Computed values

The $\mathrm{Ge_{Ga}}$–$\mathrm{Fe_{Ga}}$ center in wurtzite GaN (space group P6$_3$mc, No. 186) (charge 0, spin 2, about C1 symmetry, nucleus: Fe with 4 N at 2.02 to 2.10 Å, part of the defect and with the most spin) was studied in HSE (remark: transition-metal guests' couplings missed their lab check; the orbital term is left out, and may be large), where its isotropic hyperfine constant a of iron-57 equals -14.1 MHz and its ⁵⁷Fe dipolar hyperfine parameter A$_{dip}$ (A∥ = A$_{iso}$ + 2A_dip) equals 5.66 MHz.
Within ωB97M-V/SMD//B3LYP-D4, the aqueous cleavage of the Si-C bond of Si(OH)3-CF3 (a cluster model of a low-k film, as made or after a plasma) by HF (3 further explicit waters, etchant at 1 mol/L, associative path) (remark: this method missed its lab check) is found to have a relative Gibbs energy of the pre-reactive complex (25 °C, separated reactants as zero) of 15.8 kJ mol⁻¹, a Gibbs energy change at 25 °C on going from the separated reactants to transition state 1 (Si-F formation accompanied by 2 H transfers) of 30.8 kJ mol⁻¹, a Gibbs free energy of the intermediate (adduct) relative to the separated reactants at 25 °C of -1.6 kJ mol⁻¹, a ΔG(25 °C) for separated reactants → TS2 (3 H transfers accompanying Si–C cleavage) of 77.3 kJ mol⁻¹ and a relative free energy of the product complex (PC) at 25 °C, with the sum of the isolated reactants set to zero of -126.0 kJ mol⁻¹.
Within PBEsol on r2SCAN geometries, the point defect $\mathrm{Os_{Hf}}$ in HfB$_2$ (space group P6/mmm, No. 191) (remark: not checked against measurements; may not be converged with the cell's size) is found to have an Os impurity formation energy, referenced to bulk Os and bulk Hf of 5.32 eV.
Within HSE, Zn on Sn's site in rutile SnO2 (space group P42/mnm) (charge +1, spin 3/2, about Cs symmetry, nucleus: Sn with 6 O at 2.06 to 2.09 Å, 4.24 Å from the atom with the most spin, mean of 2 alike) (remark: a lower, rearranged state exists; the isotropic part lacks core polarization) is found to have a Fermi contact term of the ¹¹⁹Sn hyperfine interaction of 7.76 MHz and an anisotropic ¹¹⁹Sn hyperfine coupling constant b (A∥ = a + 2b) of -0.40 MHz.
Within TASK, a Si dangling bond (backed by three Si, a model of the Pb1 centre) with added S near the interface of Si$_4$O$_5$N$_2$ on a Si(001) substrate (d$_{int}$ = 1.1 Å (in Si, from interface #2)) (remark: one site in one model; shallow levels aren't counted; a lower structure may be missing; the passivant also bonds to other atoms) is found to have a most stable defect charge state with the Fermi energy at the top of the silicon valence band of 1 e and a q(E$_F$ = E$_C$), Si of -1 e.
Within harmonic transition-state theory on RPBE//rev-vdW-DF2, the reaction Hf(MeCp)(CH3)* → Hf(CH3)* + (MeCp)* on Si-terminated HfSi(210) (axes b < c < a) is found to have a 200 °C forward rate constant, log10(k/s⁻¹) of -13.0, a 300 °C forward rate constant, log10(k/s⁻¹) of -8.5, a 400 °C forward rate constant, log10(k/s⁻¹) of -5.3 and a lg(k$_{rev}$/s⁻¹) at 300 °C, site-normalised, unit coverages of 5.8.
Within rev-vdW-DF2, the band of the antisymmetric C-H stretch of CH3 bonded to N (2 modes per cell) at the reacting site after the step NMe2* → NMe* + CH3* (earlier: NMe2 is adsorbed alone) on clean (110) surface of molybdenum (cell area 1.1 nm²) (remark: such values missed their lab check in r2SCAN+rVV10; the product may have lower forms) is found to have a harmonic band position averaged over modes with intensities as weights of 2960 cm⁻¹.
Within GGA-PBEsol, polar orthorhombic HfO$_2$ (space group Pca2_1) with 6.25% of the cations replaced by Y and 6.25% by V (unstressed, a single quasi-random Hf$_{28}$Y$_2$V$_2$O$_{64}$ supercell, uniform P reversal in which polar and spacer layers trade places) (remark: the same calculation in r2SCAN+rVV10 missed its lab check; another path to the same state is lower; real films switch at far lower fields) is found to have a forward intrinsic coercive field (maximum-slope estimate from the switching path) of 11.0 MV/cm and an E$_c$,int from the path's maximum slope, backward direction of 10.8 MV/cm.
Within GGA-PBEsol, a single rhenium atom on the (111) face of rhodium is found to have a nearest-neighbor Rh distance at the lowest-energy site of 2.28 Å, an adsorption height at the most stable site, measured from the clean surface's topmost atom of 1.62 Å, a Bader charge at the preferred adsorption site of 0.41 e, an abs(m$_s$) of the adatom from Hirshfeld partitioning, lowest-energy adsorption site of 0.00 μ_B and a relative energy of the hcp site with respect to the fcc site of -0.146 eV.
Within TASK, interstitial H close to the interface of Al$_2$O$_3$ on the In-terminated (001) surface of InP (6.1 Å into the InP from interface 2, the lower cation-terminated (001) face of InP against Al2O3, bonded to 1 P at charge +1, bonded to 1 In at charge -1) (remark: one site in one model; its depth differs with its charge; the same calculation in HSE06 missed its lab check) is found to have a (+1/-1) charge transition level above the VBM of InP of 1.13 eV.
A gain peak (mostly the bend of NH bonded to two Si; the lower in wavenumber of 2 such) in the infrared difference spectrum (after less before, reacting groups only, field normal to the surface, 20 cm-1 line width) of the step N-H* + B2H6 → N-B2H5* + H2 on β-Si$_3$N$_4$(0001) covered with NH$_2$ (6.0 nm⁻²) and NH (6.0 nm⁻²) (cell area 1.5 nm²) was studied in r2SCAN+rVV10 (remark: not checked against measurements; the product may have lower forms), where its gain in integrated IR intensity per cell, taken as that of one line of matching height equals 11 km/mol.
The fluorine-oxygen complex with each atom occupying its own iridium vacancy in an off-centre position in Ir (space group Fm$\bar{3}$m, No. 225) (108-atom supercell, d(F–O) = 2.56 Å, site separation 2.72 Å, no common host neighbours, F coordinated by 2 Ir, O by 3 Ir) was studied in r²SCAN, where its excess relaxation volume of the pair over the two separated defects combined equals 0.6 Å3, its largest shift in position of any host atom equals 0.12 Å, its q$_{Bader}$(F) equals -0.62 e, its d$_{min}$(F-Ir) equals 2.11 Å, its F off-site displacement equals 1.36 Å and its q$_{Bader}$(O) equals -0.78 e.
dissociation of adsorbed cyclo[C(CO)CHCHCHCH] into cyclo[C(CO)CCHCHCH]* and H* on Pt(111) was studied in rev-vdW-DF2 (remark: not checked against measurements), where its energy of reaction with all species adsorbed separately equals 0.65 eV.
Interstitial Au in Mg3CdTe4 (space group P-43m) (an ordered alloy) was studied in HSE (remark: a lower state may be missing; spin-orbit coupling matters here, and is left out; less sure for a partly filled d or f shell; the host's gap may be too narrow; this method missed its lab check), where its trap level E$_t$ − E$_v$ (+1/-1) equals 2.09 eV and its trap depth E$_c$ − E$_t$ (+1/-1) equals 0.66 eV.
Within rev-vdW-DF2//r2SCAN+rVV10, HBr adsorbed on bare amorphous HfO2 (coverage 0.84 per nm², intact) (remark: not checked against measurements; one small patch, and a learned potential made the glass; at best metastable, as a reacted form is lower in r2SCAN+rVV10) is found to have a ΔE$_{ads}$ (negative means binding) of -0.51 eV.
Within r2SCAN+rVV10, antipolar orthorhombic (Pbca) ZrO2 with Sn on 6.25% of the cation sites (clamped to the polar phase's (001) plane at -2% biaxial strain, in its own lowest orientation, one quasi-random Zr30Sn2O64 cell) (remark: not checked against measurements) is found to have an energy relative to the polar orthorhombic Pca2_1 film of -38.6 meV per formula unit.